{"formula": "Sb4Se3", "sg": "R-3m, rhombohedral", "xc": "rev-vdW-DF2", "elastic stiffness constant C44 [GPa]": 32.55, "ν_H": 0.264}
{"formula": "Ga2MgO4", "sg": "R3m, rhombohedral", "xc": "LAK", "computed bandgap energy [eV]": 3.56}
{"formula": "In4CoMn3", "sg": "P4/mmm, tetragonal", "xc": "DFT (PBEsol)", "net spin moment [Bohr magnetons per atom]": 1.04}
{"formula": "Ti5WC2", "sg": "Pm", "xc": "GFN1-xTB (tight binding)", "remark": "doubtful", "mean atomic volume [A^3/atom]": 13.6}
{"formula": "TaVCS2", "sg": "P3m1, trigonal", "xc": "HSE06+D3(BJ)", "remark": "without LO-TO splitting", "highest phonon wavenumber at q = 0 (without LO–TO splitting) [cm-1]": 625}
{"formula": "Co10NiPtAl4", "sg": "Imm2", "case": "-1.5% uniaxial strain along [100]", "xc": "r2SCAN meta-GGA", "computed bandgap energy [eV]": 0.00}
{"formula": "Cu3Sb", "sg": "P63/mmc, hexagonal", "xc": "DFT (PBEsol)", "mean atomic volume [A^3/atom]": 14.3}
{"formula": "W3NbSe6Te2", "sg": "P-6m2, hexagonal", "case": "+1.6% uniaxial strain along [1-100], other dimensions held", "xc": "rev-vdW-DF2", "N(E) within ~0.4 eV of E_F [states/eV per atom]": 0.264, "strain energy [meV per atom]": 1.831, "uniaxial stress (tension positive) [GPa]": 1.714}
{"formula": "NbCsRb2O4", "sg": "I-42m, tetragonal", "xc": "DFT (PBEsol)", "bulk modulus B [GPa]": 28}
{"formula": "shcherbinaite (V2O5)", "case": "+4.5% shear strain between [001] and [010]", "xc": "rSCAN", "electron band mass [m_0]": 2.75}
{"formula": "BeZnHg3Te5", "sg": "Pm", "case": "-2% biaxial strain in the (001) plane", "xc": "PBE0", "computed bandgap energy [eV]": 1.37}
{"formula": "ordered Zr0.5Hf0.5O2", "sg": "R-3m, rhombohedral", "xc": "MACE-MPA-0 (machine-learned potential)", "E_f [eV per atom]": -3.55}